Q: What does RPBE give for the (100) surface plane of GeSiO4 (space group Cmmm) (15.3 Å film) (remark: doubtful: it includes the strain energy of another functional's geometry)?
A: The surface energy is 0.79 J/m2.

Task: estimate the RPBE result for the (11-20) surface plane of MoP (space group P-6m2) (11.3 Å film) (remark: doubtful: it includes the strain energy of another functional's geometry).
Answer: surface energy 2.25 J/m2

Q: What does PET-OMat-S+D3(BJ) (machine-learned potential) give for CdI2-type HfSe2?
A: The formation energy is -1.34 eV/atom.

Task: estimate the rev-vdW-DF2 result for a 2D form of Sc2Ge2S5 (space group P-3m1) (1 layer).
Answer: cleavage energy 0.29 J/m2

Q: What does PBE give for GeSiN2O (space group Cm)?
A: The lattice constant a is 5.675 Å, the lattice constant b is 9.168 Å and the lattice constant c is 5.034 Å.

Q: What does r2SCAN+D3(BJ)-ATM give for the (10-10) surface plane of Cd5MgS5Se (space group P31m) (18.6 Å film)?
A: The calculated band gap is 2.10 eV.

Q: What does EAM (force field) give for Fe2CoPd (space group P4/mmm) (remark: without LO-TO splitting)?
A: The highest zone-center phonon frequency is 283 cm-1.

Task: estimate the PET-OMat-S (machine-learned potential) result for Co4GeSi3 (space group Pm).
Answer: volume 12.1 Å³/atom